Calculated properties

SG4 run on La2PdCuGe2 (space group P-6m2), neutral Pd interstitial, vs. pure elements, 24 atoms/cell (remark: doubtful: it includes the strain energy of another functional's geometry) finished: formation energy E_f = 0.2 eV
GGA-PBEsol run on Pb4SnS4Se (space group Cm), neutral S interstitial, 30-atom cell, from the pure elements finished: formation energy E_f = 1.4 eV